DFT results

According to PBEsol, tetragonal HfO$_{2}$ has a formation energy from the elements of -3.59 eV per atom. Experimentally, HfO2 (monoclinic, P21/c) has a formation enthalpy of -1144.7 kJ/mol (298 K). According to LDA, HfO$_{10}$W$_{2}$Zr (space group No. 1) has a formation energy from the elements of -3.01 eV per atom. At the PBE level, gamma-brass Ir$_{2}$Zn$_{11}$ (remark: doubtful: it includes the strain energy of another functional's geometry) shows a formation energy from the elements of -0.15 eV per atom. According to PET-MAD-S 1.6 (machine-learned potential), Hg2STe (space group R3m) has a formation energy from the elements of -0.18 eV per atom. At the LDA level, C$_{6}$Nb$_{3}$TaV$_{2}$ (space group No. 12) (remark: doubtful: it includes the strain energy of another functional's geometry) shows a formation energy from the elements of -0.61 eV per atom. According to PBE, CaGa$_{2}$P$_{2}$ (space group No. 194) has a formation energy from the elements of -0.70 eV per atom. At the r2SCAN level, CuLiS (space group No. 131) shows a formation energy from the elements of -0.83 eV per atom. According to PBEsol, 2H-BaMnO3 (space group P63/mmc) has a formation energy from the elements of -2.38 eV per atom. At the PET-OMat-S (machine-learned potential) level, LaMn2Si2 (space group I4/mmm) shows a formation energy from the elements of -0.57 eV per atom. According to LDA, rock-salt CsBr (space group Fm-3m) has a formation energy from the elements of -2.20 eV per atom. As measured, CsBr (Pm-3m) has a formation enthalpy of -2.101 eV/atom (298.15 K). According to PBE, Hf$_{2}$O$_{8}$TiZr (space group No. 6) (remark: doubtful: it includes the strain energy of another functional's geometry) has a formation energy from the elements of -3.36 eV per atom. According to r2SCAN, AlGaP$_{2}$ (space group No. 156) has a formation energy from the elements of -0.63 eV per atom. According to PBE, GeO$_{6}$Si$_{2}$ (space group No. 15) has a formation energy from the elements of -2.33 eV per atom. According to PET-OMat-S (machine-learned potential), Al$_{2}$NiTa (space group No. 119) has a formation energy from the elements of -0.22 eV per atom. At the PBEsol level, MoN$_{2}$Ta (space group No. 164) (remark: doubtful: it includes the strain energy of another functional's geometry) shows a formation energy from the elements of -0.91 eV per atom. At the MACE-MPA-0+D3(BJ) (machine-learned potential) level, Ba$_{3}$In$_{2}$O$_{6}$ (space group No. 139) shows a formation energy from the elements of -2.37 eV per atom.